{"compound": "AlAuTi4C2", "space_group": "#187", "method": "r²SCAN", "unscreened Drude plasma energy [eV]": 3.25, "minimum unscreened ħω_p over polarizations [eV]": 2.43, "lowest plasmon energy [eV]": 13.50, "solar energy absorption of an opaque layer [%]": 46, "daylight transmission at 10 nm thickness [%]": 27, "width of the energy range where the principal components of Re ε differ in sign [eV]": 0.00}